DFT-r2SCAN run on Au5Cr in Cmmm, (001)-plane biaxial strain: -1.5% finished: distance from chromium to the furthest atom in its first coordination sphere = 2.905 Å
DFT-PBEsol run on CrAu4 in C2/m, +4.5% biaxial strain in the (001) plane finished: distance from chromium to the furthest atom in its first coordination sphere = 2.962 Å, out-of-plane strain normal to (001) = -5.388 %